Na₂Ge₂Se₅ (space group Pna2₁, no. 33) by DFT (r2SCAN) => r²SCAN energy gap without spin-orbit interaction 1.89 eV
GaZnPtSr (space group R3m, no. 160) by DFT (r2SCAN) => mean atomic volume 22.7 A^3/atom
Ba₂TeS (space group R3m, no. 160) by r2SCAN+rVV10 => m_e* (∥ ab) 0.54 m_0, electron effective mass along the c axis 0.60 m_0
dolomite-type BaSnB₂O₆ by hybrid DFT (HSE06) => computed smallest valence-to-conduction band separation at the same k-point 6.00 eV, computed band gap including spin-orbit coupling 5.72 eV, computed smallest direct gap including spin–orbit coupling (SOC) 6.00 eV
TlInCl3 (space group P-3) by r2SCAN+rVV10 => number of electrons in occupied 6s states per Tl atom 2.0, occupied Tl 6s band centre relative to the VBM -2.95 eV, number of electrons in occupied 6p states per Tl atom 0.7, number of electrons in occupied 5s states per In atom 1.0, occupied In 5s band centre relative to the VBM -4.63 eV, number of electrons in occupied 5p states per In atom 1.4
Al₅Cu₅La₂ (space group Pmmm, no. 47) by DFT (r2SCAN) => 11 component of the elastic stiffness tensor in Voigt notation 196 GPa, 12 component of the elastic stiffness tensor in Voigt notation 56.7 GPa, 13 component of the elastic stiffness tensor in Voigt notation 67.4 GPa, 22 component of the elastic stiffness tensor in Voigt notation 168 GPa, 23 component of the elastic stiffness tensor in Voigt notation 69.0 GPa, 33 component of the elastic stiffness tensor in Voigt notation 158 GPa
NiV2Se4 (space group P-3m1) by r2SCAN+rVV10 => hole effective mass m_h* in the (001) plane 0.35 m_0
Ga₂PtY₅ (space group Pbam, no. 55) by DFT (r2SCAN) => heat of formation -0.73 eV/atom